| Compound | Symmetry | Method | Result | observed |
|---|---|---|---|---|
| Lu3NbO7 | #2 | r²SCAN shifted to the HSE06 gap | zero-frequency electronic refractive index 2.07; electronic part of the relative permittivity (εel) 4.31; optical constant n at 589 nm 2.12; birefringence Δn at long wavelengths 0.069; birefringence Δn at 589 nm 0.076; Abbe number 33 | - |
| K2TlGaCl4 | #10 | r²SCAN+rVV10 shifted to the HSE06 gap | zero-frequency electronic refractive index 1.82; electronic part of the relative permittivity (εel) 3.33; optical constant n at 589 nm 1.87; birefringence Δn at long wavelengths 0.004; birefringence Δn at 589 nm 0.004; Abbe number 24 | - |
| KNa3Np2S6 | #12 | r²SCAN shifted to the HSE06 gap | zero-frequency electronic refractive index 2.22; electronic part of the relative permittivity (εel) 4.92; optical constant n at 589 nm 2.39; birefringence Δn at long wavelengths 0.213; birefringence Δn at 589 nm 0.307; lowest photon energy with direct absorption coefficient α_dir ≥ 1 μm⁻¹ 2.33 eV | - |
| K2ZnSnBr6 | #146 | r²SCAN+rVV10 shifted to the HSE06 gap | zero-frequency electronic refractive index 1.85; electronic part of the relative permittivity (εel) 3.42; optical constant n at 589 nm 1.92; birefringence Δn at long wavelengths 0.061; birefringence Δn at 589 nm 0.064; Abbe number 15 | - |
| Ca3BN3 | #176 | r²SCAN shifted to the HSE06 gap | zero-frequency electronic refractive index 2.27; electronic part of the relative permittivity (εel) 5.13; optical constant n at 589 nm 2.44; birefringence Δn at long wavelengths 0.346; birefringence Δn at 589 nm 0.496; lowest photon energy with direct absorption coefficient α_dir ≥ 1 μm⁻¹ 2.56 eV | - |
| Mg3Mn5O4(BO3)4 | P1 | r²SCAN+U shifted to the HSE06 gap | zero-frequency electronic refractive index 1.96; electronic part of the relative permittivity (εel) 3.84; optical constant n at 589 nm 2.19; birefringence Δn at long wavelengths 0.280; birefringence Δn at 589 nm 0.706; lowest photon energy with direct absorption coefficient α_dir ≥ 1 μm⁻¹ 2.19 eV | - |
| arsenic trioxide | #5 | r²SCAN+rVV10 shifted to the HSE06 gap | zero-frequency electronic refractive index 1.89; electronic part of the relative permittivity (εel) 3.57; optical constant n at 589 nm 1.93; birefringence Δn at long wavelengths 0.106; birefringence Δn at 589 nm 0.117; Abbe number 29 | As2O3 (claudetite, P21/c): size of the birefringence = 0.14 (greatest minus least index); As2O3 (cubic (arsenolite), Fd-3m): refractive index = 1.755 (single crystal, at 589 nm) |
| silver trifluoride | #62 | r²SCAN shifted to the HSE06 gap | zero-frequency electronic refractive index 3.09; electronic part of the relative permittivity (εel) 9.52; optical constant n at 589 nm 4.92; birefringence Δn at long wavelengths 0.074; birefringence Δn at 589 nm 0.156; lowest photon energy with direct absorption coefficient α_dir ≥ 1 μm⁻¹ 2.35 eV | - |
| Na6MnF12 | P-1 | r²SCAN+U shifted to the HSE06 gap | zero-frequency electronic refractive index 1.64; electronic part of the relative permittivity (εel) 2.68; optical constant n at 589 nm 2.07; birefringence Δn at long wavelengths 0.503; birefringence Δn at 589 nm 1.411; lowest photon energy with direct absorption coefficient α_dir ≥ 1 μm⁻¹ 2.18 eV | - |
| AgMn5Cl12 | C2/m | r²SCAN+U+rVV10 shifted to the HSE06 gap | zero-frequency electronic refractive index 2.24; electronic part of the relative permittivity (εel) 5.04; optical constant n at 589 nm 1.97; birefringence Δn at long wavelengths 0.594; birefringence Δn at 589 nm 0.120; lowest photon energy with direct absorption coefficient α_dir ≥ 1 μm⁻¹ 1.01 eV | - |
| SrMgCr2O8 | #164 | r²SCAN shifted to the HSE06 gap | zero-frequency electronic refractive index 1.98; electronic part of the relative permittivity (εel) 3.93; optical constant n at 589 nm 2.06; birefringence Δn at long wavelengths 0.017; birefringence Δn at 589 nm 0.029; Abbe number 17 | - |
| KGaO2 | Pbca | r²SCAN shifted to the HSE06 gap | zero-frequency electronic refractive index 1.68; electronic part of the relative permittivity (εel) 2.84; optical constant n at 589 nm 1.71; birefringence Δn at long wavelengths 0.004; birefringence Δn at 589 nm 0.004; Abbe number 42 | - |
| Cs2CrTe3O12 | R-3m | r²SCAN shifted to the HSE06 gap | zero-frequency electronic refractive index 1.98; electronic part of the relative permittivity (εel) 3.93; optical constant n at 589 nm 2.07; birefringence Δn at long wavelengths 0.161; birefringence Δn at 589 nm 0.261; lowest photon energy with direct absorption coefficient α_dir ≥ 1 μm⁻¹ 2.47 eV | - |
| Li3ScP2 | #164 | r²SCAN shifted to the HSE06 gap | zero-frequency electronic refractive index 3.27; electronic part of the relative permittivity (εel) 10.7; optical constant n at 589 nm 4.13; birefringence Δn at long wavelengths 0.016; birefringence Δn at 589 nm 0.484; lowest photon energy with direct absorption coefficient α_dir ≥ 1 μm⁻¹ 1.72 eV | - |
| RuSbP | #31 | r²SCAN shifted to the HSE06 gap | zero-frequency electronic refractive index 4.33; electronic part of the relative permittivity (εel) 18.7; optical constant n at 589 nm 4.68; birefringence Δn at long wavelengths 0.375; birefringence Δn at 589 nm 0.375; lowest photon energy with direct absorption coefficient α_dir ≥ 1 μm⁻¹ 1.31 eV | - |
| Rb2Li3GaS4 | #72 | r²SCAN shifted to the HSE06 gap | zero-frequency electronic refractive index 1.96; electronic part of the relative permittivity (εel) 3.86; optical constant n at 589 nm 2.02; birefringence Δn at long wavelengths 0.022; birefringence Δn at 589 nm 0.024; Abbe number 23 | - |